Calculated properties

Within r2SCAN, Zr3InB (Pm-3m, no. 221) is found to have a formation energy per atom of -0.52 eV/atom.
LN-type zinc tin trioxide was studied in RPA@r2SCAN (remark: doubtful: it includes the strain energy of another functional's geometry), where its formation energy per atom equals -1.83 eV/atom.
Within r2SCAN, Y3NiCu2Al3 (P-62m) is found to have a formation energy per atom of -0.54 eV/atom.
InSbTe2 (R-3m, no. 166) was studied in vdW-DF2, where its formation energy per atom equals -0.23 eV/atom.
Within PBEsol, BaSrNiMoO6 (F-43m, no. 216) is found to have a formation energy per atom of -2.32 eV/atom.
Within rev-vdW-DF2, La2Pt2Si3Ge (Amm2, no. 38) (remark: doubtful: it includes the strain energy of another functional's geometry) is found to have a formation energy per atom of -1.04 eV/atom.
Ag3PtAlGa (Pm, no. 6) was studied in WC (remark: doubtful: it includes the strain energy of another functional's geometry), where its formation energy per atom equals -0.24 eV/atom.
Within r2SCAN, Fr2GeAs2 (Ibam, no. 72) is found to have a formation energy per atom of -0.51 eV/atom.
Ba2Sn2S5O (I4/mmm) was studied in PBEsol, where its formation energy per atom equals -1.20 eV/atom.
Li2HgBr4 (I-4, no. 82) was studied in HSE06, where its formation energy per atom equals -1.25 eV/atom.
Within LDA, TiSnSSe3 (Pm, no. 6) (remark: doubtful: it includes the strain energy of another functional's geometry) is found to have a formation energy per atom of -0.72 eV/atom.
Ni4Ag5 (I4/mmm, no. 139) was studied in r2SCAN, where its formation energy per atom equals 0.24 eV/atom.
BaCaSnAsP (Cmc2_1, no. 36) was studied in r2SCAN, where its formation energy per atom equals -1.00 eV/atom.
Within rev-vdW-DF2, VWIrRh5 (Amm2, no. 38) (remark: doubtful: it includes the strain energy of another functional's geometry) is found to have a formation energy per atom of -0.37 eV/atom.
Fe2SiGe7As3P5 (P1, no. 1) was studied in r2SCAN, where its formation energy per atom equals -0.10 eV/atom.
Within MS-B86bl, Ta2Nb4CN5 (C2/m, no. 12) (remark: doubtful: it includes the strain energy of another functional's geometry) is found to have a formation energy per atom of -0.93 eV/atom.
Mg3YLu3Co2 (Pm, no. 6) was studied in PBEsol, where its formation energy per atom equals -0.15 eV/atom.
Sr3CaZn2 (P4/mmm, no. 123) was studied in r2SCAN+SOC, where its formation energy per atom equals -0.12 eV/atom.
A two-dimensional crystal of In4Se3S was studied in r2SCAN, where its formation energy per atom equals -0.67 eV/atom.
Within r2SCAN, MnWB4 (P2_1/m, no. 11) is found to have a formation energy per atom of -0.26 eV/atom.
In3AlN2AsP (P1) was studied in PBEsol, where its formation energy per atom equals -0.09 eV/atom.
NbWNi2Ge2 (Pmn2_1, no. 31) was studied in WC (remark: doubtful: it includes the strain energy of another functional's geometry), where its formation energy per atom equals -0.30 eV/atom.
Within HSE06, Mn2ReCdGe2 (Cccm, no. 66) is found to have a formation energy per atom of 0.16 eV/atom.
Within r2SCAN, Cu3Au5In (Cm, no. 8) (remark: doubtful: it includes the strain energy of another functional's geometry) is found to have a formation energy per atom of -0.06 eV/atom.